Calculated properties

B diffusing through the bulk of bcc W by r²SCAN (remark: this method missed its lab check) -> migration barrier of the interstitial B 1.70 eV
diffusion of boron along the Σ3 (111)[11̄0] symmetrical tilt grain boundary in body-centered cubic molybdenum by PBEsol (remark: the same calculation in r2SCAN missed its lab check) -> migration barrier of the interstitial B (along [1-10]) 1.98 eV, migration barrier of the interstitial B (along [11-2]) 2.02 eV